Computed values

At the r2SCAN+rVV10 level, two-layer CdI2O6 (remark: this method failed a lab check: normal stiffness) shows a normal stiffness of 106.5 GPa/nm.

At the r2SCAN+rVV10 level, two-layer NbS2 shows a normal stiffness of 76.7 GPa/nm, a shear stiffness of 24.5 GPa/nm and a gap between the layers' outermost nuclei of 2.921 Å.